Computed values

TaZr₂N₃ (space group I4/mmm, no. 139), uniaxial strain ε = +4.5% along [100]; DFT-r2SCAN; average DOS within approximately ±0.2 eV of the Fermi level: 0.379 states/eV per atom; uniaxial tensile stress (negative in compression): 13.27 GPa
FeNi₂TeO₆ (space group R3, no. 146), +2% equibiaxial strain in (0001); PBE+U (remark: not the ground state; doubtful); average DOS within approximately ±0.2 eV of the Fermi level: 0.117 states/eV per atom; spin polarization P close to the Fermi level: -56.69 %; highest spin moment of any atom: 4.108 μB
HfWRu₂ (space group Pmmm, no. 47); DFT-PBEsol; average DOS within approximately ±0.2 eV of the Fermi level: 0.990 states/eV per atom; Fermi velocity averaged over the Fermi surface: 3.849 10⁵ m/s
PdCuNiSn (space group F-43m, no. 216), 2.5 GPa; vdW-DF; average DOS within approximately ±0.2 eV of the Fermi level: 0.574 states/eV per atom; Fermi velocity averaged over the Fermi surface: 6.215 10⁵ m/s
silicon disulfide (SiS₂) (space group P6₃/mmc, no. 194); LDA (VWN); average DOS within approximately ±0.2 eV of the Fermi level: 0.169 states/eV per atom
PtRhAl₄ (space group P4/mmm, no. 123), uniaxial strain ε = +1.5% along [100]; DFT (LDA); average DOS within approximately ±0.2 eV of the Fermi level: 0.424 states/eV per atom
Sn₂GeSi (space group Pmm2, no. 25), -1.5% equibiaxial strain in (001); DFT (LDA) (remark: doubtful); average DOS within approximately ±0.2 eV of the Fermi level: 0.075 states/eV per atom
Ca₂PbSnO₆ (space group P4/mmm, no. 123); DFT-PBE (remark: doubtful); average DOS within approximately ±0.2 eV of the Fermi level: 0.025 states/eV per atom
TiMoS₄ (space group P-6m2, no. 187); DFT-r2SCAN (remark: doubtful); average DOS within approximately ±0.2 eV of the Fermi level: 0.148 states/eV per atom
CaBGeP (space group P4/nmm, no. 129); DFT-PBEsol (remark: doubtful); average DOS within approximately ±0.2 eV of the Fermi level: 0.279 states/eV per atom
gallium-I, -1.2% equibiaxial strain in (001); MS2; average DOS within approximately ±0.2 eV of the Fermi level: 0.196 states/eV per atom
Sc₂PCl₃ (space group P4/mmm, no. 123); revPBE; average DOS within approximately ±0.2 eV of the Fermi level: 0.331 states/eV per atom
KMo₂AgC₂ (space group P-6m2, no. 187), uniaxial strain ε = -0.75% along [0001]; RPBE; average DOS within approximately ±0.2 eV of the Fermi level: 0.643 states/eV per atom; strain-induced change in total energy: 0.412 meV per atom; uniaxial tensile stress (negative in compression): -1.162 GPa
HfZrSe₃Te, ultrathin sheet, in-plane strain: +1%, biaxial; DFT-PBEsol (remark: doubtful); average DOS within approximately ±0.2 eV of the Fermi level: 0.105 states/eV per atom
HfZrN₂ (space group C2/m, no. 12), uniaxial strain ε = +1.5% along [001]; DFT-PBE; average DOS within approximately ±0.2 eV of the Fermi level: 0.255 states/eV per atom; strain-induced change in total energy: 3.545 meV per atom; uniaxial tensile stress (negative in compression): 6.331 GPa
ScBN₂ (space group Cmm2, no. 35), with the lattice vectors of AlBN₂; rev-vdW-DF2; average DOS within approximately ±0.2 eV of the Fermi level: 0.204 states/eV per atom; Fermi velocity averaged over the Fermi surface: 5.153 10⁵ m/s
TaWTiN₃ (space group Cm, no. 8), uniaxial strain ε = -0.5% along [010]; DFT-PBE (remark: doubtful); average DOS within approximately ±0.2 eV of the Fermi level: 0.090 states/eV per atom
AlB₂N₂P (space group Imm2, no. 44); PBE+D3(BJ); average DOS within approximately ±0.2 eV of the Fermi level: 0.091 states/eV per atom
tin (Sn) (space group Fm-3m, no. 225); DFT (LDA); average DOS within approximately ±0.2 eV of the Fermi level: 0.515 states/eV per atom; Fermi velocity averaged over the Fermi surface: 15.25 10⁵ m/s; elastic stiffness c11: 58.33 GPa; elastic stiffness c12: 59.85 GPa; elastic stiffness c44: 17.79 GPa
LiTi₃Se₆ (space group P-3m1, no. 164), +1.2% equibiaxial strain in (0001); SCAN; average DOS within approximately ±0.2 eV of the Fermi level: 0.419 states/eV per atom
NbTiV₂Si₄ (space group Pmmm, no. 47), -2% equibiaxial strain in (010); DFT-PBE; average DOS within approximately ±0.2 eV of the Fermi level: 0.595 states/eV per atom
barium titanium selenide (BaTiSe₃) (space group Amm2, no. 38); DFT-PBEsol (remark: doubtful); average DOS within approximately ±0.2 eV of the Fermi level: 0.163 states/eV per atom
Au₂Bi (space group P6₃/mmc, no. 194), 0.5 GPa; DFT-PBEsol; average DOS within approximately ±0.2 eV of the Fermi level: 0.360 states/eV per atom
B2 CoAl (space group Pm-3m); LDA (VWN); average DOS within approximately ±0.2 eV of the Fermi level: 0.461 states/eV per atom; Fermi velocity averaged over the Fermi surface: 3.125 10⁵ m/s